Simulation summary

[optB88-vdW] As2 V1 Zr1 in P63mc, no. 186 (remark: not the ground state): magnetization M = 0.43 μ_B/atom
[r2SCAN] Bi1 Li1 Ru1 Zr1 in F-43m, no. 216: average electron effective mass = 0.34 mₑ
[PBEsol] Pt5 Rh1 in P4/mmm, no. 123: density of states N(E) averaged over approximately EF ± 0.4 eV = 1.523 states/eV per atom
[PET-OMAD-S (machine-learned potential)] NaGaGeO4 in I-4 (remark: without LO-TO splitting): highest optical phonon frequency at Γ = 809 cm^-1
[HSE06] C1 N3 Ti4 in Amm2, no. 38: calculated band gap = 0.00 eV
[r2SCAN] In1 Ni6 W1 in P4/mmm, no. 123: density of states N(E) averaged over approximately EF ± 0.2 eV = 0.810 states/eV per atom
[MACE-MPA-0 (machine-learned potential)] In4GaP5 in I-4: arithmetic mean of the Voigt and Reuss shear moduli = 30.91 GPa, E_VRH = 80.93 GPa, C11 = 105.2 GPa, C12 = 49.65 GPa, C13 = 57.47 GPa, C33 = 96.00 GPa
[PBEsol] C2 Hf4 Si1 Sn1 in P-6m2, no. 187: average volume per atom = 16.0 Å3/atom
[PBEsol] MgHgSi2Sb4 in I-4: average volume per atom = 29.9 Å3/atom
[r2SCAN] Sn4O2F2IBr in Cmm2: calculated density = 5.515 g cm⁻³, average nearest-neighbor distance = 2.428 Å, unit-cell edge length a = 5.733 Å, b-axis length = 12.70 Å, c = 6.219 Å, mean Br–neighbor distance (6 nearest neighbors) = 3.324 Å
[PBEsol] CuAgSn2N2O2 in Pm, on the lattice of CuAgGe2N2O2 (remark: without LO-TO splitting): highest optical phonon frequency at Γ = 776 cm^-1
[PBEsol+D3(BJ)] Br6 Cs1 Li4 Rb1 in C2/m, no. 12, at the lattice parameters of CsRbLi4Cl6: calculated band gap = 4.56 eV